{"compound": "Bi5SbS3Te6", "space_group": "Cm", "method": "PET-OMAD-S+D3(BJ) (machine-learned potential)", "remark": "without LO-TO splitting", "highest zone-center phonon [cm⁻¹]": 216}
{"compound": "La₃AgAl₃Ge₂", "space_group": "P6̄2m", "method": "GGA-PBEsol", "remark": "without LO-TO splitting", "highest zone-center phonon [cm⁻¹]": 258}
{"compound": "VCo8", "space_group": "I4/mmm", "method": "GGA-PBEsol", "remark": "doubtful; without LO-TO splitting", "highest zone-center phonon [cm⁻¹]": 275}
{"compound": "IrPTe", "space_group": "P21/c", "method": "optPBE-vdW", "remark": "without LO-TO splitting", "highest zone-center phonon [cm⁻¹]": 406}
{"compound": "Pd5Ni", "space_group": "R32", "method": "MEAM (force field)", "remark": "without LO-TO splitting", "highest zone-center phonon [cm⁻¹]": 207}
{"compound": "FrZnI3", "space_group": "Cmc21", "method": "PET-MAD-S 1.6+D3(BJ) (machine-learned potential)", "remark": "without LO-TO splitting", "highest zone-center phonon [cm⁻¹]": 199}
{"compound": "Ca2Cu3Ge", "space_group": "P63/mmc", "method": "GGA-PBEsol", "remark": "without LO-TO splitting", "highest zone-center phonon [cm⁻¹]": 225}
{"compound": "YWO₄", "space_group": "C2/c", "method": "SevenNet-0 (machine-learned potential)", "remark": "without LO-TO splitting", "highest zone-center phonon [cm⁻¹]": 699}
{"compound": "Cd₄SnS₃Te₂", "space_group": "R3m", "method": "PET-OMat-S (machine-learned potential)", "remark": "without LO-TO splitting", "highest zone-center phonon [cm⁻¹]": 225}
{"compound": "Zr₃Ti₂Ag", "space_group": "P4/mmm", "method": "GGA-PBEsol", "remark": "without LO-TO splitting", "highest zone-center phonon [cm⁻¹]": 231}
{"compound": "Hf₂RuSi₂", "space_group": "C2/m", "method": "GGA-PBEsol", "remark": "without LO-TO splitting", "highest zone-center phonon [cm⁻¹]": 449}
{"compound": "Zn₅S₂SeTe₂", "space_group": "Cm", "method": "Stillinger-Weber (force field)", "remark": "without LO-TO splitting", "highest zone-center phonon [cm⁻¹]": 430}
{"compound": "Hf₃Zr₃AuSb₂", "space_group": "P6̄2m", "method": "GGA-PBEsol", "remark": "without LO-TO splitting", "highest zone-center phonon [cm⁻¹]": 200}
{"compound": "Sc₄TiAs₅", "space_group": "I4/m", "method": "GGA-PBEsol", "remark": "without LO-TO splitting", "highest zone-center phonon [cm⁻¹]": 274}
{"compound": "Zr₂PdAl₃", "space_group": "P6₃/mmc", "method": "GGA-PBEsol", "remark": "without LO-TO splitting", "highest zone-center phonon [cm⁻¹]": 445}
{"compound": "Zr₃FeN", "space_group": "Cmcm", "method": "PET-OMat-S (machine-learned potential)", "remark": "without LO-TO splitting", "highest zone-center phonon [cm⁻¹]": 456}
{"compound": "BaCF", "space_group": "C2/m", "method": "GGA-PBEsol", "remark": "without LO-TO splitting", "highest zone-center phonon [cm⁻¹]": 1867}
{"compound": "Mo₂N₃", "space_group": "Cm", "method": "GGA-PBEsol", "remark": "without LO-TO splitting", "highest zone-center phonon [cm⁻¹]": 799}
{"compound": "Y₂RhNiAl", "space_group": "Imm2", "method": "GGA-PBEsol", "remark": "without LO-TO splitting", "highest zone-center phonon [cm⁻¹]": 320}
{"compound": "Fe₃Al₂", "space_group": "Fdd2", "method": "MACE-MPA-0 (machine-learned potential)", "remark": "without LO-TO splitting", "highest zone-center phonon [cm⁻¹]": 330}
{"compound": "RuIr₃Co", "space_group": "C2/m", "method": "GGA-PBEsol", "remark": "without LO-TO splitting", "highest zone-center phonon [cm⁻¹]": 274}
{"compound": "In₅Sn₆", "space_group": "C2/m", "method": "GGA-PBEsol", "remark": "without LO-TO splitting", "highest zone-center phonon [cm⁻¹]": 136}
{"compound": "CoPTe", "space_group": "P2₁3", "method": "GGA-PBEsol", "remark": "without LO-TO splitting", "highest zone-center phonon [cm⁻¹]": 363}
{"compound": "Nb₄ZnSnC₂", "space_group": "P6̄m2", "method": "PET-MAD-S 1.6 (machine-learned potential)", "remark": "without LO-TO splitting", "highest zone-center phonon [cm⁻¹]": 585}
{"compound": "Au₅In", "space_group": "P2/m", "method": "SevenNet-0 (machine-learned potential)", "remark": "without LO-TO splitting", "highest zone-center phonon [cm⁻¹]": 107}
{"compound": "Mg2HgZnSe4", "space_group": "I-42m", "method": "GGA-PBEsol", "remark": "without LO-TO splitting", "highest zone-center phonon [cm⁻¹]": 286}
{"compound": "AuCuIn", "space_group": "I4/mmm", "method": "PET-MAD-S 1.6 (machine-learned potential)", "remark": "without LO-TO splitting", "highest zone-center phonon [cm⁻¹]": 179}
{"compound": "CoAgAl2", "space_group": "Fm-3m", "method": "EAM (force field)", "remark": "without LO-TO splitting", "highest zone-center phonon [cm⁻¹]": 218}
{"compound": "LaAt₃", "space_group": "Cmcm", "method": "DFT-LDA", "remark": "without LO-TO splitting", "highest zone-center phonon [cm⁻¹]": 139}
{"compound": "MoSn5", "space_group": "I4/mcm", "method": "GGA-PBEsol", "remark": "without LO-TO splitting", "highest zone-center phonon [cm⁻¹]": 233}
{"compound": "Sc₂Ag₃Ga₂", "space_group": "Cmmm", "method": "GGA-PBEsol", "remark": "without LO-TO splitting", "highest zone-center phonon [cm⁻¹]": 279}
{"compound": "Na₂Tl₃Br₅", "space_group": "C2/m", "method": "PET-OMat-S (machine-learned potential)", "remark": "without LO-TO splitting", "highest zone-center phonon [cm⁻¹]": 134}